DFT results

When Y3WO6(BO3) (P63) (at 300 K) is calculated with DFT-r2SCAN, the median mean free path of heat-carrying phonons is 18 nm, the median heat-carrier speed is 3.0 km s⁻¹ and the median τ of heat-carrying phonons is 5.3 ps.